{"compound": "α-cristobalite SiO2(101) with 4.9 single silanols per nm²", "system": "band of the O-H stretch of weakly hydrogen-bonded OH bonded to Si (one mode per cell) at the reacting site before the step O-HfCl3* + NH3 → O-HfCl2(NH2)* + HCl (earlier: HfCl4 binds at O-H and loses Cl as HCl), 1.6 nm² cell", "method": "PBEsol", "remark": "not checked against measurements", "IR intensity per cell with the field normal to the surface [km/mol]": 1.2}